DFT results

At the DFT-HSE06 level, the Si jump Si²⁺ → O → Si³⁺ in Si(110)/SiO$_{2}$ interface model D (across no. 12, Si-O-Si bond angle of 134°, strain ε = -0.1%) shows an E$_{f}$ (relative to the atom in c-Si) of 3.56 eV, a hop reaction energy (E$_{FS}$ − E$_{IS}$) of 0.422 eV and a migration barrier height ΔE$_{m}$ of 1.30 eV.

At the DFT-r2SCAN level, a Σ9(221) grain boundary in Cu with C in hole 2 and C in hole 3 and C for its roomy atom shows an average segregation energy per defect of -1.06 eV, a specific grain-boundary energy of -1.79 J m⁻² and a grain boundary expansion of 1.15 Å.